Calculated properties

- gas-phase reaction CoCp2 + Si(OH)3(Si(OH)3) → Co(Si(OH)3)Cp + Si(OH)3(cyclo[CHCHCHCHCH]), second reactant: a molecular model of an oxygen vacancy, which is an Si-Si bond; surface modeled: silica: ωB97M-V//ωB97X-D3(BJ) (remark: another of the model's groups binds in the highest saddle, which may lie too low) Eckart tunneling factor at the highest transition state (100 °C, doublet path) 1, Eckart tunneling factor at the highest transition state (200 °C, doublet path) 1, Eckart tunneling factor at the highest transition state (300 °C, doublet path) 1, Eckart tunneling factor at the highest transition state (400 °C, doublet path) 1
- a-Ga-Zn-O (cation ratio Ga:Zn = 2:1), O atom (bonded to 3 Ga; 3.61 Å from the defect) at an O vacancy (charge +2; the missing O was bonded to 2 Ga and 1 Zn; nearest metals Zn at 2.2 Å, Ga at 2.7 Å, Ga at 3.3 Å, Ga at 3.5 Å and Zn at 3.5 Å): LAK on r2SCAN geometries (remark: such values missed their lab check; a learned potential made the glass) quadrupole coupling C_Q of ¹⁷O 5.65 MHz
- α-cristobalite SiO2(101) with 4.9 single silanols per nm², band of the symmetric Si-C stretch of CH3 bonded to Si (mixed with the symmetric Si-O stretch of O bonded to two Si; one mode per cell) at the reacting site before the step O-SiMe3* + ZrCp(NMe2)3 → O-Zr(C5H5)(NMe2)2* + SiMe3(NMe2) (earlier: SiMe3(NMe2) binds at O-H and loses NMe2 as HNMe2), 1.6 nm² cell: rev-vdW-DF2 (remark: not checked against measurements; less sure, as it couples to atoms that were held) infrared intensity (per cell, field normal to the surface) 5.1 km/mol
- Al(CH$_3$)$_2$Cl* → Al(CH$_3$)$_2$* + Cl* step on RuAl(100) with Al termination and 2.5 EtCp per nm² preadsorbed, lateral cell area: 1.61 nm²: harmonic transition-state theory on optB88-vdW//rev-vdW-DF2 (remark: the same calculation in rev-vdW-DF2 missed its lab check on clean surfaces' barriers; the saddle has no imaginary mode on a rigid slab; the layer rearranges into a higher form than its reference, and a lower one may exist; the search may have missed a lower arrangement of the layer; any barrier to entering the layer is left out; may be too fast, as any rise to the separated fragments isn't counted) log10 of the reaction probability per collision from the gas (300 °C, if the layer doesn't block it) -0.5
- hydroxylated monoclinic ZrO$_2$(-111) surface (4.5 bridging OH/nm²), surface O atom (bonded to 2 Zr, and to O of the adsorbate; 0.3 Å below the adsorbate-free surface's top heavy atom) beside adsorbed atomic O, areal coverage of 0.75 per square nanometer: PBEsol ΔSCF on r2SCAN+rVV10 geometries (remark: its lab check passed, but had no case like this; a bond of the surface opens; less sure, as electrons probably drifted into a level that the hole pulls down) core-level O 1s binding energy (from the vacuum level of the adsorbate-free surface, calibrated to one measured line) 536.69 eV, core-level O 1s binding-energy shift (relative to the substrate's own line) 1.86 eV
- theta-Al$_2$O$_3$, Hf–vacancy defect pair (Hf$_\text{Al}$–V$_\text{Al}$), charge +1, spin 3/2, on the Al site with 4 O at a mean 1.77 Å and the Al site with 4 O at a mean 1.77 Å, about Cs symmetry, nucleus: Al with 6 O at 1.81 to 2.01 Å, 3.51 Å from the atom with the most spin: r2SCAN on HSE06 geometries (remark: the ground state is unsure) quadrupole coupling eQVzz/h of ²⁷Al -6.62 MHz, net spin on the atom (in its Voronoi cell) -0.004 electrons
- fluorinated β-Ga$_2$O$_3$(010) with 2.9 terminal F/nm² and 8.7 bridging F/nm², surface Ga atom (bonded to 3 F and 3 O; 1.5 Å below the adsorbate-free surface's top heavy atom) beside reacted SiMe3Cl (split into C3H9Si (on F) and Cl (on Ga)), areal coverage of 0.73 per square nanometer: r2SCAN on r2SCAN+rVV10 geometries (remark: the surface is metastable, as it has a lower form; other products may be lower) Bader charge of Ga (ground state) 2.07 e, Bader charge of Ga (with the core hole, counting its charge) 2.51 e
- (110)-oriented MgF$_2$ surface, ligand transfer F* + Al(CH3)3 → CH3* + AlF(CH3)2, which hands CH3 to a top Mg atom (originally bonded to 5 F; already with 1 CH3 in place of as many F), A = 1.58 nm² per surface cell: RPBE//r2SCAN+rVV10 (remark: not checked against measurements; the product has a lower form) reaction energy (from the separated reactants to the separated products) 2.15 eV
- IM2 (aqueous Ta–O cleavage by HF$_2$⁻, TaO(OH)$_2$-OTaO(OH)$_2$ cluster model of Ta$_2$O$_5$), 6 further explicit waters, etchant at 1 mol/L, a path on which the metal first binds the new group; at this point: with the bond whole and a new group other than water on the metal: ωB97M-V/SMD//B3LYP-D4 Ta-O Wiberg bond order (bond to the leaving group) 1.13, intrinsic atomic orbital charge on the central Ta 2.03 e, intrinsic atomic orbital charge on the leaving O -0.79 e
- monoclinic HfO$_2$, Ca–Ta defect pair (Ca$_\text{Hf}$–Ta$_\text{Hf}$), charge -2, spin 1/2, about C1 symmetry, nucleus: Ta with 7 O at 1.96 to 2.26 Å, part of the defect and with the most spin: DFT-HSE06 (remark: transition-metal guests' couplings missed their lab check; much of the isotropic part may be the PAW potential's error; the PAW potential made test molecules' isotropic parts too large; the orbital term is left out, and may be large; the isotropic part lacks core polarization; in a test radical the isotropic part was over 25% off the all-electron value) principal ¹⁸¹Ta hyperfine value (smallest in size) -356 MHz, principal ¹⁸¹Ta hyperfine value (middle in size) -414 MHz, principal ¹⁸¹Ta hyperfine value (largest in size) -599 MHz
- attack of NH$_3$(aq) that breaks the Si–N bond of Si(NH$_2$)$_3$-NH$_2$ (a cluster representing silicon nitride), 3 additional explicit water molecules, 1 M etchant, associative mechanism: DLPNO-CCSD(T)/CBS//B3LYP-D4 plus ωB97M-V/SMD solvation (remark: this method missed its lab check) Gibbs energy of the third intermediate relative to the separated reactants (adduct, 25 °C) 60.3 kJ/mol, Gibbs energy of the product complex relative to the separated reactants (25 °C) 9.2 kJ/mol
- α-GaN, Mn–F defect pair (Mn$_\text{Ga}$–F$_\text{i}$), charge 0, spin 3/2, about Cs symmetry, nucleus: Ga with 4 N at 1.94 to 1.98 Å, 3.22 Å from the atom with the most spin, mean of 2 alike: DFT-HSE06 (remark: the isotropic part lacks core polarization) isotropic ⁶⁹Ga hyperfine coupling a 19.2 MHz, axial ⁶⁹Ga hyperfine coupling b (A∥ = a + 2b) 1.14 MHz
- W at the Σ9 (221)[1-10] symmetric tilt grain boundary in fcc Rh, substituting for Rh, 2.31 solute atoms per nm²: r2SCAN + Landauer transport (remark: this method missed its lab check on pure metals' clean boundaries; may not be converged) specific resistance added to the clean boundary's 0.106 fΩ m², specific resistance 0.510 fΩ m², mean electron reflection probability 53.5 %, Landauer conductance per area 1.049 ×10¹⁵ S/m²
- InP [F-43m], interstitial Cu at the perfect screw dislocation, Burgers vector 1/2⟨110⟩, line along ⟨110⟩, core structure: glide set, reconstructed with a double period, one defect per 16.7 Å of line: DFT-r2SCAN distance from Cu to its nearest atom (in the bulk, charge +1) 2.38 Å, Löwdin charge of Cu (in the bulk, charge +1) 0.81 e
- CuAu-I ordered As$_2$GaIn [P-4m2], Ru replacing Ga, total magnetization (μB): 0 for q = +1, 1 for q = 0: DD-r2SCAN + one-dimensional multiphonon theory with HSE06 coupling (remark: such values missed their lab check badly, and real capture can be far faster) direct multiphonon capture cross-section at 300 K (hole capture at charge 0) 3.7e-16 cm²
- heavily sulfur-doped 3C-SiC (F-43m) with 1.56% silicon-site substitution (7.6×10²⁰ cm⁻³), periodic impurity array (q = 0), undoped r2SCAN latt. params., site sym. -43m, w/o SOC: LAK on r2SCAN geometries (remark: not checked against measurements; another form is close in energy, and other methods may prefer it) shift of the valence band edge on doping (aligned at the host's cores) -0.032 eV, spectral weight kept by the valence band edge 96 %, share of the valence band edge on S 0.2 %, shift of the conduction band edge on doping (aligned at the host's cores) -0.139 eV, spectral weight kept by the conduction band edge 96 %, share of the conduction band edge on S 6.3 %
- hafnon (HfO$_4$Si), Al–Ti defect pair (Al$_\text{Si}$–Ti$_\text{Hf}$), charge -1, Cs symmetry, local vibrational mode: the 2nd highest of 2, in a phonon gap: RPBE at r2SCAN's lattice (remark: its lab check passed, but had no case like this) harmonic wavenumber 782 cm-1
- zero-bias MIM junction of FE Hf$_{0.5}$Zr$_{0.5}$O$_2$(001) (Pca2_1) with Mo(110) on both sides, thickness 8 cation planes, ordered alloy, bcc Mo electrodes strained onto the film, abrupt single-domain, P with respect to cubic fluorite, top interface with its first electrode layer replaced by Pt: LDA on r2SCAN+rVV10 geometries (remark: not checked against measurements; an electrode reconstructed; such voltages were far off in lab checks, mostly with the wrong sign) built-in voltage (top electron barrier minus bottom, at zero displacement field) 0.93 V
- MoI$_4$ + H$_2$O → MoH(OH)I$_4$ (gas phase, oxidative addition): ωB97M-V on a saddle from the learned potential OrbMol-v2 (remark: not checked against measurements; DFT didn't confirm this saddle) transition-state electronic energy relative to the separated reactants (singlet path) 218.0 kJ/mol
- reaction Ru(CH2CHCHCH2)(PhEt)* → Ru(CH2CHCHCH2)* + PhEt* on Ru(0001) precovered with 7.5 NH per nm², 1.59 nm² cell, PhEt: ethylbenzene: rev-vdW-DF2 (remark: the layer has a lower arrangement that the search missed; the saddle has no imaginary mode on a rigid slab) net Bader charge on the adsorbate in the transition state -0.53 e
- CdSe [F-43m], (111) coherent twin boundary, rotation-type twin: LDA on r2SCAN geometries step in an electron's potential energy across the fault (going towards the cation face) 0.020 eV
- w-AlN, O–Ti defect pair (O$_\text{N}$–Ti$_\text{Al}$), charge -1, spin 3/2, about C1 symmetry, nucleus: Al with 1 O at 1.80 Å and 3 N at 1.86 to 1.88 Å, 3.21 Å from the atom with the most spin: DFT-HSE06 (remark: the isotropic part lacks core polarization) principal ²⁷Al hyperfine value (smallest in size) 7.59 MHz, principal ²⁷Al hyperfine value (middle in size) 7.89 MHz, principal ²⁷Al hyperfine value (largest in size) 9.44 MHz
- MoCl$_4$ adsorbed on the (110) facet of tetragonal-phase MoSi$_2$ terminated by molybdenum and silicon: r2SCAN+rVV10//rev-vdW-DF2 (remark: the same calculation in rev-vdW-DF2 missed its lab check) adsorption energy (negative if bound) -5.08 eV, formation energy (against Mo(s), HCl(g) and H2(g)) -5.91 eV
- otherwise H-covered Si(001)-2×1 with rebonded SB steps, reaction In(CH3)3(g) → In(CH3)2* + CH3* (dissociative adsorption) at two neighbouring rebonded atoms at a step's foot (bare Si and bare Si), 4.73 nm² cell: transition-state theory on RPBE//r2SCAN+rVV10 (remark: r2SCAN+rVV10 missed its lab check on barriers; a barrierless path may exist; a lower path may exist) log10 of the rate of crossing the barrier in s⁻¹ (from the gas at 1 Torr, per free site, 600 °C) -1.4, log10 of the rate of crossing the barrier in s⁻¹ (from the gas at 1 Torr, per free site, 800 °C) -0.7, log10 of the rate of crossing the barrier in s⁻¹ (from the gas at 1 Torr, per free site, 1000 °C) -0.3